DFT results

rhombohedral SrBa3As [No. 166], lanthanum substituting for barium, 1 in 21 by vdW-DF-cx (remark: doubtful: it includes the strain energy of another functional's geometry) → ΔE_sub 0.0 eV
cubic NiCo3 [No. 221], (111) facet, 6.0 Å film by HSE06 (remark: doubtful: the cells may be in different spin or electronic states, so their differences needn't come from the stated change) → magnetic moment 1.6 μB/atom
tetragonal Sc4AsS3 [No. 139] by r²SCAN+rVV10 → DOS near EF (about ±0.4 eV) 0.464 states/eV per atom
monoclinic In7TiAs5Sb3 [No. 8], close pair by r2SCAN (remark: doubtful: the cells may differ in a second way, such as a distortion that only some of them made, so their differences needn't come from the stated change) → energy change ΔE on forming the pair from isolated defects -0.132 eV